Sr5In4Bi5 [P4nc] by r²SCAN+rVV10 → average QTAIM atomic volume of Sr 21.8 Å^3, average QTAIM atomic volume of In 29.3 Å^3, average QTAIM atomic volume of Bi 47.8 Å^3
AgPdMoO5 [C2/c] by DFT (r2SCAN) → average QTAIM atomic volume of Ag 19.6 Å^3, average QTAIM atomic volume of Pd 17.7 Å^3, average QTAIM atomic volume of Mo 11.3 Å^3, average QTAIM atomic volume of O 14.9 Å^3
Zr3CuAl3Ge2 [P-62m] by DFT (r2SCAN) → average QTAIM atomic volume of Zr 15.4 Å^3, average QTAIM atomic volume of Cu 22.1 Å^3, average QTAIM atomic volume of Al 11.0 Å^3, average QTAIM atomic volume of Ge 26.0 Å^3
CaRhAlSi2 [I-4m2] by DFT (r2SCAN) → average QTAIM atomic volume of Ca 12.8 Å^3, average QTAIM atomic volume of Rh 21.8 Å^3, average QTAIM atomic volume of Al 6.5 Å^3, average QTAIM atomic volume of Si 21.8 Å^3
Mn3Al4Cr2O12 [C2/m] by r²SCAN+U → average QTAIM atomic volume of Mn 11.5 Å^3, average QTAIM atomic volume of Al 3.2 Å^3, average QTAIM atomic volume of Cr 7.8 Å^3, average QTAIM atomic volume of O 12.5 Å^3
Sr2GdCu2RuO8 [P4/mmm] by r²SCAN+U → average QTAIM atomic volume of Sr 16.4 Å^3, average QTAIM atomic volume of Gd 13.6 Å^3, average QTAIM atomic volume of Cu 9.3 Å^3, average QTAIM atomic volume of Ru 9.4 Å^3, average QTAIM atomic volume of O 12.1 Å^3
TiTa5Mo6 [Immm] by DFT (r2SCAN) → average QTAIM atomic volume of Ti 10.2 Å^3, average QTAIM atomic volume of Ta 15.7 Å^3, average QTAIM atomic volume of Mo 18.2 Å^3
CuNb2Se4S2 [C2/m] by r²SCAN+rVV10 → average QTAIM atomic volume of Cu 13.2 Å^3, average QTAIM atomic volume of Nb 12.7 Å^3, average QTAIM atomic volume of Se 25.8 Å^3, average QTAIM atomic volume of S 23.6 Å^3
Ag2CoF4 [Pbca] by r²SCAN+U → average QTAIM atomic volume of Ag 19.2 Å^3, average QTAIM atomic volume of Co 8.7 Å^3, average QTAIM atomic volume of F 12.1 Å^3
Ni3Fe4(PO4)6 [P-1] by r²SCAN+U → average QTAIM atomic volume of Ni 9.8 Å^3, average QTAIM atomic volume of Fe 7.7 Å^3, average QTAIM atomic volume of P 2.7 Å^3, average QTAIM atomic volume of O 13.5 Å^3
C15H14N2O [P-1] by r²SCAN+rVV10 → average QTAIM atomic volume of C 10.1 Å^3, average QTAIM atomic volume of H 6.1 Å^3, average QTAIM atomic volume of O 19.4 Å^3, average QTAIM atomic volume of N 13.5 Å^3
YbRh3C [Pm-3m] by DFT (r2SCAN) → average QTAIM atomic volume of Yb 13.4 Å^3, average QTAIM atomic volume of Rh 16.5 Å^3, average QTAIM atomic volume of C 7.6 Å^3